First-principles data

formula & space group & system & theory & result & observed \\
\hline
ScTaC$_2$ & R-3m & - & PBEsol & lattice constant a 3.171 Å; lattice constant c 15.77 Å & - \\
rock-salt ZrN & Fm-3m & P substituting for N, 1 in 16 & r2SCAN & lattice constant a 4.637 Å; mean distance from the doped site to its 6 nearest neighbours 2.448 Å; change in volume per atom 3.332 % & - \\
ordered GaTe$_{0.25}$Se$_{0.25}$S$_{0.5}$ & P3m1 & tellurium-site bismuth ($\mathrm{Bi_{Te}}$), 1/4 substitution & PBE+D3(BJ) & lattice constant a 3.749 Å; lattice constant c 15.97 Å; mean distance from the doped site to its 3 nearest neighbours 2.724 Å; change in volume per atom -0.280 % & - \\
C54 titanium disilicide & - & titanium-site niobium ($\mathrm{Nb_{Ti}}$), Nb doping level: 25% & r2SCAN & lattice constant a 4.798 Å; lattice constant b 8.260 Å; lattice constant c 8.551 Å; mean distance from the doped site to its 10 nearest neighbours 2.696 Å; change in volume per atom 0.940 % & - \\
InGa$_2$N$_3$ & P3m1 & nitrogen-site carbon ($\mathrm{C_{N}}$) (site 2 of 6), 1/18 substitution & PBE & lattice constant a 3.337 Å; lattice constant c 16.48 Å; mean distance from the doped site to its 4 nearest neighbours 2.005 Å; change in volume per atom 0.563 % & - \\
ZrTiSi2 & Pmc21 & - & PBE & lattice constant a 3.728 Å; lattice constant b 5.182 Å; lattice constant c 6.813 Å & - \\
NbWS$_2$Se$_2$ & P3m1 & tungsten-site iron ($\mathrm{Fe_{W}}$), 1/4 substitution & PBE+D3(BJ) & lattice constant a 3.287 Å; lattice constant c 12.19 Å; mean distance from the doped site to its 6 nearest neighbours 2.411 Å; change in volume per atom -1.050 % & - \\
6H-silicon carbide & P6$_3$mc & carbon-site nitrogen ($\mathrm{N_{C}}$) (site 2 of 3), N doping level: 4.17% & PBEsol & lattice constant a 3.082 Å; lattice constant c 15.10 Å; mean distance from the doped site to its 4 nearest neighbours 1.918 Å; change in volume per atom -0.453 % & - \\
Nb$_4$CN$_2$ & I-4m2 & - & PBEsol & lattice constant a 4.379 Å; lattice constant c 8.693 Å & - \\
δ-titanium hydride & - & - & r2SCAN & lattice constant a 4.409 Å & a = 4.458 Å (fcc, X-ray diffraction) \\
zinc-blende HgSe & F-43m & Al substituting for Hg, 12.5% Al & PBEsol & lattice constant a 6.110 Å; mean distance from the doped site to its 4 nearest neighbours 2.471 Å; change in volume per atom -1.117 % & - \\
ordered In$_{0.25}$Ga$_{0.25}$Al$_{0.5}$As$_{0.5}$Sb$_{0.5}$ & Pm & (001) biaxial strain ε$_∥$ = +1.2%, ordered-cell indexing & PBE & lattice constant a 7.438 Å; lattice constant b 4.358 Å; lattice constant c 7.550 Å & - \\